DFT results

We ran r²SCAN on an O atom (bonded to 3 Ga; 3.09 Å from the defect) at an O vacancy (charge 0; the missing O was bonded to 3 Ga; nearest metals Ga at 1.6 Å, Ga at 1.6 Å, Ga at 2.7 Å, Ga at 3.1 Å and Ga at 3.6 Å) in Ga2O3 (amorphous) (remark: such values missed their lab check; a learned potential made the glass) and found that its ¹⁷O C_Q is 5.02 MHz and its asymmetry parameter η of the electric field gradient tensor is 0.29. We ran r²SCAN on an O atom (bonded to 2 Ga and 1 Zn at 1.82 to 1.96 Å) in a-GaZnO (Ga:Zn = 2:1) (defect-free, quenched sample 3) (remark: such values missed their lab check; a learned potential made the glass) and found that its ¹⁷O C_Q is 5.89 MHz and its asymmetry parameter η of the electric field gradient tensor is 0.45. When an O atom (bonded to 2 Ga and 1 Zn; 3.10 Å from the defect) at an O vacancy (charge +2; the missing O was bonded to 2 Ga and 2 Zn; nearest metals Ga at 1.8 Å, Ga at 2.0 Å, Zn at 2.1 Å, Zn at 2.6 Å and Zn at 3.4 Å) in a-GaZnO (Ga:Zn = 1:1) is calculated with r²SCAN (remark: such values missed their lab check; a learned potential made the glass), the ¹⁷O C_Q is 4.64 MHz and the asymmetry parameter η of the electric field gradient tensor is 0.06. We ran LAK on r2SCAN geometries on an O atom (bonded to 4 In; 3.59 Å from the defect) at interstitial H (charge +1; as a hydroxyl; nearest metals In at 2.5 Å, In at 2.6 Å, In at 2.6 Å, In at 2.7 Å and In at 3.2 Å) in amorphous multicomponent oxide with In, Ga and Zn cations in a mole ratio of 10:1:1 (remark: such values missed their lab check; a learned potential made the glass) and found that its ¹⁷O C_Q is 1.78 MHz. We ran HSE06 on r2SCAN geometries on an O atom (bonded to 4 Zn at 1.94 to 2.25 Å) in amorphous In-Zn oxide (In:Zn = 1:2) (defect-free, quenched sample 4) (remark: such values missed their lab check; a learned potential made the glass) and found that its ¹⁷O C_Q is 2.43 MHz. When an O atom (bonded to 2 Ga and 1 Zn; 3.68 Å from the defect) at interstitial H (charge +1; as a hydroxyl; nearest metals Ga at 2.3 Å, Zn at 2.4 Å, Zn at 2.8 Å, Ga at 3.0 Å and Ga at 3.3 Å) in amorphous Ga-Zn oxide (Ga:Zn = 5:1) is calculated with r²SCAN (remark: such values missed their lab check; a learned potential made the glass), the ¹⁷O C_Q is 4.61 MHz and the asymmetry parameter η of the electric field gradient tensor is 0.76. When an O atom (bonded to 1 In and 2 Ga at 1.85 to 2.34 Å) in amorphous multicomponent oxide with In, Ga and Zn cations in a mole ratio of 1:3:2 (defect-free, quenched sample 6) is calculated with HSE06 on r2SCAN geometries (remark: such values missed their lab check; a learned potential made the glass), the ¹⁷O C_Q is 5.38 MHz. When an O atom (bonded to 1 Ga and 3 Zn at 1.87 to 2.15 Å) in a-GaZnO (Ga:Zn = 1:5) (defect-free, quenched sample 6) is calculated with HSE06 on r2SCAN geometries (remark: such values missed their lab check; a learned potential made the glass), the ¹⁷O C_Q is 2.03 MHz.